## hydrogen interstitial in a-InGaZnO4, Q = -1, μ_3-hydroxo, r(M–O) = 1.96, 2.07, 2.55 Å for M = Ga, Zn, In, shortest r(H···O′) = 1.61 Å
r2SCAN meta-GGA results
remark: a learned potential made the glass; this method's wavenumbers just missed their lab check
harmonic wavenumber of the O–H stretching mode: 2984 cm⁻¹
d_O-H: 1.000 Å
Bader charge of H: 0.62 e

## interstitial hydrogen in amorphous indium gallium oxide (In:Ga = 3:1), +1 charge state, OH with O bonded to In×3 (2.23/2.25/2.36 Å), d(H···O) = 1.84 Å to the next O
r2SCAN meta-GGA results
remark: a learned potential made the glass; this method's wavenumbers just missed their lab check
harmonic wavenumber of the O–H stretching mode: 3244 cm⁻¹
d_O-H: 0.989 Å
Bader charge of H: 0.60 e

## interstitial H in amorphous In-Ga-Zn oxide (In:Ga:Zn = 2:1:2), charge +1, as a hydroxyl whose O is bonded to Ga at 1.86 Å, Zn at 2.00 Å, with the next O 2.15 Å from H
r2SCAN meta-GGA results
remark: a learned potential made the glass; this method's wavenumbers just missed their lab check
harmonic wavenumber of the O–H stretching mode: 3581 cm⁻¹
d_O-H: 0.975 Å
Bader charge of H: 0.61 e

## interstitial hydrogen in amorphous indium gallium oxide (In:Ga = 1:5), charge state +1, OH group bound to Ga (1.87 Å) and In (2.19 Å) through O, H···O distance to the next O 1.9 Å
r2SCAN meta-GGA results
remark: a learned potential made the glass; this method's wavenumbers just missed their lab check
harmonic wavenumber of the O–H stretching mode: 3499 cm⁻¹
d_O-H: 0.978 Å
Bader charge of H: 0.61 e